Computed values

Formula & Symmetry & Case & Theory & Remark & Result \\
\hline
MgNbRuAl & F-43m & - & vdW-DF & - & shear modulus (VRH average) 59.89 GPa; Hill Young's modulus EH 157.7 GPa; stiffness matrix element C11 184.0 GPa; stiffness matrix element C12 122.9 GPa; stiffness matrix element C44 93.70 GPa \\
Ti₆Fe₅Al & Immm & pressurized to 8 GPa & OFR2 & - & average DOS within approximately ±0.4 eV of the Fermi level 0.788 states/eV per atom \\
Cu2CdSiS3Se & Cm & - & vdW-DF3-opt1 & - & hole effective mass (harmonic mean over directions) 0.401 m₀ \\
Mn2S3 & R-3c & - & r²SCAN & - & average DOS within approximately ±0.2 eV of the Fermi level 0.437 states/eV per atom; maximum local spin moment 2.785 μB \\
CoReAs₂ & P6₃/mmc & - & MACE-MPA-0 (machine-learned potential) & - & lowest zone-centre optic mode frequency (negative when imaginary) 73.49 cm⁻¹ \\
Ag₇In & Pmmm & - & LDA & - & theoretical band gap 0.00 eV \\
ZrCo₅NiGe₆ & Cmm2 & biaxial ε∥ = +1%, (010) plane & GGA-PBEsol & - & average DOS within approximately ±0.4 eV of the Fermi level 0.743 states/eV per atom; spin polarisation near the Fermi level 1.27 %; maximum local spin moment 0.101 μB; elastic strain energy 3.084 meV/atom; avg. in-plane stress (+ = tension) 3.859 GPa \\
CrCo₇ & P4/mmm & biaxial ε∥ = -1.5%, (001) plane & r²SCAN & doubtful & elastic strain energy 2.828 meV/atom; avg. in-plane stress (+ = tension) -3.091 GPa \\
C₂₄H₁₂Cl₄N₄O₂S₈ & P-1 & pressurized to 1 GPa & r2SCAN+D3(BJ) & - & lowest zone-centre optic mode frequency (negative when imaginary) 43.10 cm⁻¹ \\
Bi2CN2O2 & P-3m1 & +1.2% biaxial strain in the (10-10) plane & HSE & - & theoretical smallest direct gap 3.240 eV; elastic strain energy 1.980 meV/atom; avg. in-plane stress (+ = tension) 1.867 GPa \\
Ti₂CoVSi₂ & R3m & - & GGA-PBEsol & - & magnetic moment 0.23 μB per atom \\
C₄H₁₀N₄Se₂ & P2₁/c & - & HSE06+D3 & - & effective mass of electrons 0.99 m₀ \\
CsS₃ & P-1 & - & r²SCAN & - & E_f -0.69 eV per atom \\
MgNi₄Zn₃ & P4/mmm & with the lattice vectors of MgPd₄Zn₃ & HSE & - & theoretical band gap 0.00 eV \\
WSi₄C₅ & R3m & - & MACE-MPA-0 (machine-learned potential) & - & bulk modulus B 208 GPa \\
RbAg2PS4 & I-42m & on the lattice of KAg2PS4 & GGA-PBEsol & - & lowest zone-centre optic mode frequency (negative when imaginary) 26.69 cm⁻¹; ⟨ε∞⟩ 6.360; n∞ (orientational average) 2.522 \\
Ni₃InSnS₂ & R-3m & biaxial ε∥ = +1.5%, (0001) plane & vdW-DF3-opt2 & - & average DOS within approximately ±0.2 eV of the Fermi level 0.531 states/eV per atom \\
Lu₈O₈H₇F & R3m & pressurized to 5 GPa & PET-MAD-S 1.6+D3(BJ) (machine-learned potential) & - & V/N 11.2 Å³/atom \\
YPtMn & Pmma & - & WC & not the ground state; doubtful: it includes the strain energy of another functional's geometry & E_f -0.42 eV per atom \\
BaAl₂SnO₆ & P4/mmm & - & HSE & doubtful & theoretical band gap 0.53 eV \\
Cu₂Al₂SeTe₃ & C2 & - & HSE & - & theoretical band gap 2.03 eV \\
LiZnFeO3 & C2 & - & r²SCAN & - & magnetic moment 0.00 μB per atom \\
TaCo₂ & Fd-3m & ε_[111] = -3%, uniaxial & r²SCAN & - & average DOS within approximately ±0.2 eV of the Fermi level 0.910 states/eV per atom; spin polarisation near the Fermi level 8.54 %; maximum local spin moment 1.450 μB \\
LiSr2AgP2 & Pmmn & - & PET-OMat-S (machine-learned potential) & - & ΔE relative to the P-6m2 configuration -1.065 meV/atom \\